{"compound": "α-cristobalite SiO2(101) with a single-silanol density of 4.9 nm⁻²", "system": "band of the Si-O stretch of OH bonded to Al and Si (one mode per cell) at the reacting site after the step Al-O-H* + HfCl4 → Al-O-HfCl3* + HCl (earlier: AlMe3 monomer binds at O-H and loses Me as CH4, then H2O replaces the grafted group's Me with OH, releasing CH4 (twice)), 1.6 nm² surface cell", "method": "rev-vdW-DF2", "remark": "the product may have lower forms", "mean internuclear distance r of the bonds taking part in the stretch [angstrom]": 1.689}
{"compound": "Mo(110) with no preadsorbed species", "system": "band of the Al-C stretch of CH3 bonded to Al (one mode per cell) at the reacting site after the step AlHMe2 → AlMe2* + H*, 1.1 nm² surface cell", "method": "rev-vdW-DF2", "remark": "the product may have lower forms", "mean internuclear distance r of the bonds taking part in the stretch [angstrom]": 1.967}